{"formula": "Zr₂Ti₃VN₈", "sg": "#8", "xc": "HSE06", "remark": "doubtful: the cell and its end members may not have kept one structure", "energy relative to the composition-weighted average of ZrTi₂N₄ and ZrV₂N₄ in their Cmcm forms [meV per atom]": -15.30}